Calculations on the (110) ordered Hf0.5Ti1.5Pd surface in P4mm, #99 (8.8 Å film) with HSE06 hybrid DFT yield a WF of 3.90 eV. Calculations on the (10-10) CuIn6Sb2 surface in P-62m, #189 (20.4 Å film) with GGA-PBEsol yield a WF of 4.21 eV. With GGA-PBEsol, we obtain for the (100) surface of PuOs2Si2 in I4/mmm (6.1 Å film) a WF of 4.39 eV. With HSE06 hybrid DFT, we obtain for the (010) IrPtGe2 surface in P2_1/m, #11 (7.4 Å film) a WF of 4.77 eV.